Computed values

Compound; Symmetry; Functional; Result
Br₆I₂Rb₃U; #12; r2SCAN+U; "sizes of spin moments (with spin-orbit coupling, U) 1.22 μB; net spin moment (with spin-orbit coupling) 0.94 μB per formula unit"
RbLi2PuCl6; R-3; r2SCAN+rVV10; "sizes of spin moments (with spin-orbit coupling, Pu) 4.54 μB; net spin moment (with spin-orbit coupling) 4.86 μB per formula unit"
Ag2FeNpO6; C2/m; r2SCAN+U; sizes of spin moments (with spin-orbit coupling, Fe) 3.97 μB
Au₂CeGeZn; #107; r²SCAN; sizes of spin moments (with spin-orbit coupling, Ce) 1.00 μB
EuKNaO₅Ta; #129; r²SCAN; sizes of spin moments (with spin-orbit coupling, Eu) 6.00 μB
Co₂Ir₂Rh; #65; r²SCAN; "sizes of spin moments (with spin-orbit coupling, Co) 2.09 μB; sizes of spin moments (with spin-orbit coupling, Ir) 0.44 μB"
K3Y2PaTe6; C2/m; r2SCAN+rVV10; "sizes of spin moments (with spin-orbit coupling, Pa) 1.29 μB; net spin moment (with spin-orbit coupling) 1.78 μB per formula unit"
CaPu2F7; R-3m; r2SCAN+U; "sizes of spin moments (with spin-orbit coupling, Pu) 4.56 μB; net spin moment (with spin-orbit coupling) 10.73 μB per formula unit"